Simulation summary

r²SCAN gives S on the O site (site 4 of 4) in MgO3Zn2 [No. 25] (1/24 substitution) a substitution energy E_sub of 2.6 eV.
RPBE+D3 predicts that Mg on the In site in ordered In0.25Ga0.25Al0.5N [No. 111] (1/4 substitution) (remark: doubtful: it includes the strain energy of another functional's geometry) has a substitution energy E_sub of -0.5 eV.
LDA gives Sn substituting for Si in 3C-SiC [F-43m] (1 in 27) a substitution energy E_sub of 3.0 eV.
rev-vdW-DF2 predicts that Pb on the Sn site (next to 6 Au) in AuCuSn2 [No. 187] (1/16 substitution) (remark: doubtful: it includes the strain energy of another functional's geometry) has a substitution energy E_sub of 0.2 eV.
PET-OMat-S+D3(BJ) (machine-learned potential) gives Sb substituting for Se in trigonal Se [P3121] (1 in 27) a substitution energy E_sub of 0.1 eV.
PBE predicts that Ca on the Na site in BaH3NaPd [No. 194] (1/6 substitution) has a substitution energy E_sub of 0.0 eV.
PBE predicts that Se on the N site in Ga4N3P [No. 215] (1/12 substitution) (remark: doubtful: it includes the strain energy of another functional's geometry) has a substitution energy E_sub of 0.0 eV.
r²SCAN gives Bi substituting for S in Hf2SSe3 [P-3m1] (1 in 6) (remark: doubtful: it includes the strain energy of another functional's geometry) a substitution energy E_sub of 3.7 eV.